Q: What does r2SCAN+U give for CaFe3Si2O9H (space group P2_1/c)?
A: The mean Bader charge (Ca) is 1.64 e, the mean Bader charge (Fe) is 1.64 e, the mean Bader charge (H) is 0.64 e, the mean Bader charge (Si) is 3.31 e and the mean Bader charge (O) is -1.54 e.

Q: What does r2SCAN give for PtNi2Cr (space group I-4m2)?
A: The mean Bader charge (Cr) is 1.01 e, the mean Bader charge (Ni) is -0.02 e and the mean Bader charge (Pt) is -0.97 e.

Task: estimate the r2SCAN+rVV10 result for P (space group Pm).
Answer: mean Bader charge (P) 0.00 e

Task: estimate the r2SCAN result for ScCuEuSeS2 (space group Cmcm).
Answer: mean Bader charge (Eu) 1.51 e, mean Bader charge (Cu) 0.35 e, mean Bader charge (Sc) 1.83 e, mean Bader charge (Se) -1.15 e and mean Bader charge (S) -1.27 e

Task: estimate the r2SCAN result for LaGdTl6 (space group P4/mmm).
Answer: mean Bader charge (La) 1.36 e, mean Bader charge (Gd) 1.41 e and mean Bader charge (Tl) -0.46 e

Q: What does r2SCAN+rVV10 give for IrLa4Se3 (space group Cmmm)?
A: The mean Bader charge (La) is 1.57 e, the mean Bader charge (Ir) is -2.06 e and the mean Bader charge (Se) is -1.41 e.

Q: What does r2SCAN give for IrLa2 (space group Pnma)?
A: The mean Bader charge (La) is 1.10 e and the mean Bader charge (Ir) is -2.20 e.

Q: What does r2SCAN give for ZnPt3Ni4 (space group C2)?
A: The mean Bader charge (Ni) is 0.26 e, the mean Bader charge (Pt) is -0.55 e and the mean Bader charge (Zn) is 0.61 e.